Simulation summary

crystal; space group; system; method; result
Ta₅Ga₃; -; (100) film, approximately 10 Å thick, with In on the outermost Ga sites; PBEsol; "mean distance to the closest neighbouring atom 2.644 Å; z_max − z_min of the atomic positions 9.413 Å; dNN between a substituted site and the rest of the film 2.789 Å"
NiSi₂; -; (311) film, approximately 15 Å thick, with Sn on the outermost Si sites; PBEsol; "mean distance to the closest neighbouring atom 2.293 Å; z_max − z_min of the atomic positions 14.38 Å; dNN between a substituted site and the rest of the film 2.535 Å"
TiV₅ (100) surface; No. 65; thickness t = 4.3 Å; r2SCAN; "mean distance to the closest neighbouring atom 2.399 Å; height difference between the highest and lowest nuclei in the film 2.209 Å; shortest interatomic distance 2.333 Å"
IrAl₃ (100) surface; No. 136; thickness t = 6.5 Å; r2SCAN; "mean distance to the closest neighbouring atom 2.450 Å; height difference between the highest and lowest nuclei in the film 4.866 Å; shortest interatomic distance 2.379 Å"
Ca₄YSe₅ (100) surface; No. 87; thickness t = 9.2 Å; r2SCAN; "mean distance to the closest neighbouring atom 2.847 Å; height difference between the highest and lowest nuclei in the film 8.624 Å; shortest interatomic distance 2.742 Å"
ZrCoSi (001) surface; No. 62; thickness t = 14.1 Å; r2SCAN; "mean distance to the closest neighbouring atom 2.428 Å; height difference between the highest and lowest nuclei in the film 12.91 Å; shortest interatomic distance 2.242 Å"
Co₃Pt₄Ni₂ (100) surface; No. 12; thickness t = 7.8 Å; r2SCAN; "mean distance to the closest neighbouring atom 2.498 Å; height difference between the highest and lowest nuclei in the film 6.360 Å; shortest interatomic distance 2.405 Å"
BaLaPd₂Sb₂ (11-20) surface; No. 164; thickness t = 4.6 Å; r2SCAN; "mean distance to the closest neighbouring atom 2.769 Å; height difference between the highest and lowest nuclei in the film 2.978 Å; shortest interatomic distance 2.629 Å"
Sn2InSbSe5; Cmc21; sheet, 2 layers; rVV10; "mean distance to the closest neighbouring atom 2.696 Å; z_max − z_min of the atomic positions 22.95 Å; mean layer spacing 9.521 Å"
KBS2; R-3c; (11-20) surface, 7.8 Å film; HSE06; "mean distance to the closest neighbouring atom 2.113 Å; height difference between the highest and lowest nuclei in the film 6.884 Å; shortest interatomic distance 1.758 Å"
Hf₄CN (110) surface; No. 109; thickness t = 10.7 Å; r2SCAN; "mean distance to the closest neighbouring atom 2.206 Å; height difference between the highest and lowest nuclei in the film 9.709 Å; shortest interatomic distance 2.088 Å"
ZnVO₃ (001) surface; No. 2; thickness t = 15.0 Å; HSE06; "mean distance to the closest neighbouring atom 1.805 Å; height difference between the highest and lowest nuclei in the film 13.75 Å; shortest interatomic distance 1.656 Å"
PtCu3; R-3m; (11-20) surface, 5.3 Å film; r2SCAN; "mean distance to the closest neighbouring atom 2.471 Å; height difference between the highest and lowest nuclei in the film 4.069 Å; shortest interatomic distance 2.416 Å"
Pt8Sn; I4/mmm; (001) surface, 4.0 Å film; r2SCAN; "mean distance to the closest neighbouring atom 2.691 Å; height difference between the highest and lowest nuclei in the film 2.825 Å; shortest interatomic distance 2.661 Å"
La6In2Sb; P-62m; (10-10) surface, 15.1 Å film; r2SCAN; "mean distance to the closest neighbouring atom 3.254 Å; height difference between the highest and lowest nuclei in the film 12.95 Å; shortest interatomic distance 3.208 Å"
Co₃Ni (11-20) surface; No. 166; thickness t = 7.3 Å; r2SCAN; "mean distance to the closest neighbouring atom 2.349 Å; height difference between the highest and lowest nuclei in the film 5.949 Å; shortest interatomic distance 2.331 Å"